compound & symmetry & system & theory & remark & result \\
\hline
gas-phase dissociative electron attachment e⁻ + ZnMe(NC4H8) → Zn(NC4H8)⁻ + CH3 & - & ligand: pyrrolidino & ωB97M-V//ωB97X-D3(BJ) & not checked against measurements & thermochemical threshold energy at 0 K 1.84 eV \\
gaseous FeCp(CO)⁺ & - & quintet, cation of: carbonyl(cyclopentadienyl)iron & ωB97X-D3(BJ) & a ground state's spin is unsure & Hirshfeld charge on the Fe atom 0.47 e; Hirshfeld charge on the cyclopentadienyl ligand 0.24 e; Hirshfeld charge on the carbonyl ligand 0.29 e; Hirshfeld spin population on the Fe atom 3.49; Hirshfeld spin population on the cyclopentadienyl ligand 0.41; Hirshfeld spin population on the carbonyl ligand 0.10 \\
amorphous InGaZnO4 of low density (5.53 g/cm³) & - & Zn atom (bonded to 4 O; 3.85 Å from the defect) at interstitial H (charge +1; as a hydroxyl; nearest metals In at 2.6 Å, In at 2.6 Å, Ga at 2.8 Å, Zn at 3.1 Å and In at 3.1 Å) & r2SCAN & such values missed their lab check; a learned potential made the glass; includes a lasting rearrangement of the glass & quadrupole coupling C_Q of ⁶⁷Zn -8.9 MHz; field-gradient asymmetry η 0.42 \\
amorphous gallium zinc oxide (Ga:Zn = 1:1 in atomic ratio) with interstitial hydrogen & - & - & DD-PBE0 & a learned potential made the glass; the activation energy is too high, to judge by measurements & standard deviation over samples of the long-range migration barrier from the deepest site (charge +1) 0.08 eV \\
CH$_{3}$CHCH$_{2}$ adsorbed on the Ru (10$\bar{1}$1) facet & - & - & rev-vdW-DF2 & - & shortest bond from adsorbate C to surface Ru 2.15 Å; shortest bond from adsorbate H to surface Ru 1.98 Å; longest C-H bond length within the adsorbate 1.15 Å; longest C-C bond length within the adsorbate 1.51 Å \\
the gas-phase dissociative ionization e⁻ + Co(allyl) → Co + allyl⁺ + 2 e⁻ & - & - & ωB97M-V//ωB97X-D3(BJ) & not checked against measurements & thermochemical threshold energy at 0 K 9.97 eV \\
pair of neutral S and Os atoms in vacuum & - & energy: CM frame, scattering: classical, potential: repulsive part, state: lowest found & scalar-relativistic MP2 & not checked against measurements; far from CCSD(T), as second order isn't enough & momentum-transfer cross section (at 100 eV) 3.92 Å²; momentum-transfer cross section (at 300 eV) 2.52 Å²; momentum-transfer cross section (at 1000 eV) 1.36 Å²; momentum-transfer cross section (at 3000 eV) 0.697 Å² \\
zincblende gallium phosphide & F$\bar{4}$3m & interstitial hydrogen, charge 0, spin 1/2, about C3v symmetry, nucleus: Ga with 4 P at 2.35 to 2.38 Å and 1 H at 2.53 Å, 3.9 Å from the atom with the most spin, mean of 3 alike & HSE06 & this charge is never the stable one & net spin on the atom (in its Voronoi cell) 0.033 electrons; net s spin on the atom (in its PAW sphere) 0.015 electrons; net p spin on the atom (in its PAW sphere) 0.019 electrons; net d spin on the atom (in its PAW sphere) 0.002 electrons \\
W (tungsten) & Im$\bar{3}$m & stretched along [111] with all other stress components relaxed to a constant 4 GPa hydrostatic pressure, stress and strain in excess of their hydrostatic values & r2SCAN & - & stiffness of the softest long-wavelength acoustic wave (at 22.5% tensile strain) 39.2 GPa \\
methylated amorphous SiO$_{2}$ as a model for SiOCH, with 2.8 Si–CH$_{3}$ nm⁻² and 1.4 OH nm⁻² & - & reaction O-H* + AlMe2(OiPr) → O-AlMe2* + iPrOH (AlMe2(OiPr) = isopropoxodimethylaluminium), surface cell area 1.45 nm² & rev-vdW-DF2//r²SCAN+rVV10 & not checked against measurements; one patch of a glass that a learned potential made; the slab may have a lower form & reaction energy (from the separated reactants to the adsorbed products) -1.84 eV; reaction energy (from the separated reactants to the separated products) -0.51 eV; desorption energy of the gaseous product 1.33 eV \\
gas-phase reaction Sn(OH)3 → Sn(OH)2 + OH & - & - & CCSD(T)//PBE0-D3(BJ) & not checked against measurements & bond dissociation enthalpy at 298 K 165.7 kJ/mol \\
bare Co(0001) & - & ordered monolayer of the phosphonic acid C4H11O3P (R-PO(OH)2 → RPO3* + H2, R = butyl), 3.81 molecules per nm², 1 per cell & r²SCAN+rVV10 on rev-vdW-DF2 geometries & not checked against measurements; uncertain by about 0.2 μB & change in the ferromagnetic slab's spin moment on coating 0.6 μB per molecule \\
free-standing ZrO$_{2}$ slab (parent phase: monoclinic P21/c, orientation: (100), cation layers: 8) & - & without adsorbed species & r²SCAN+rVV10 & not checked against measurements; the k-mesh can miss a band edge & electron affinity (from the bulk band edge, mean of both faces) 3.62 eV \\
gas-phase electron-impact dissociative ionization Ru(OH) + e⁻ → Ru⁺ + OH + 2e⁻ & - & - & CCSD(T)//ωB97X-D3(BJ) & not checked against measurements; an atom's spin-orbit lowering may be too small & thermochemical threshold energy at 0 K 10.47 eV \\
gas-phase reaction Ge(MeCp)2 → Ge(MeCp) + MeCp & - & - & r²SCAN-D4//PBE0-D3(BJ) & not checked against measurements & bond dissociation enthalpy at 298 K 243.4 kJ/mol \\
thermal ALD Ir on Ir(211) (metal precursor Ir(MeCp)(COD), reactant gas HCOOH) & - & doses: 10 Pa for 2 s then 100 Pa for 10 s, with 5 s purges, cod: 1,5-cyclooctadiene & a mean-field microkinetic model on RPBE//rev-vdW-DF2 (worse than guessing on published processes) & this model missed its lab check; every site acts as a step edge in the model; the precursor already loosens a ligand as it lands; the model has no sink for the precursor's carbon, so any that stays limits growth & lowest temperature of the ALD window (scanned from 50 to 400 °C) 350 °C \\